crystal, space group, case, functional, remark, result
Cu4AuZr, #216, "neutral antisite Au on the Cu sublattice, 24-atom cell, μi = μi(pure element)", MACE-MPA-0 (machine-learned potential), -, E_f 0.0 eV
Co2PdNi6, C2/m, "(001) surface, 7.1 Å film", HSE, -, calculated energy band gap 0.0 eV
Al2In3P5, #8, "(010) face, 8.1 Å thick layer", r²SCAN, -, specific surface energy 0.8 J/m²
ZnBa2O3, #15, "C on the O site (site 1 of 4), substituted fraction x = 1/12", HSE, -, cell length a 5.998 Å; lattice parameter b 11.33 Å; unit-cell edge length c 12.59 Å; average distance from the dopant site to its 2 nearest neighbors 2.011 Å; atomic volume change ΔΩ/Ω0 1.964 %
ZrSc2O, #65, "neutral vacant O site, simulation box of 36 atoms", r²SCAN, -, average nearest-neighbor outward relaxation at the defect site 0.041 Å; largest displacement of a host atom 0.106 Å
BiSb7S12, #6, -, TPSS, doubtful: it includes the strain energy of another functional's geometry, "E_mix (ref. Sb2S3 and Bi2S3, both Pnma) 2.669 meV per atom"
Mo5W4Nb, #123, "(110) face, 8.9 Å thick layer", r2SCAN+SOC, -, specific surface energy 3.2 J/m²
boron disulfide, #14, "Zn on the B site (site 2 of 2), substituted fraction x = 1/8", DFT-LDA, -, energy of substitution 1.1 eV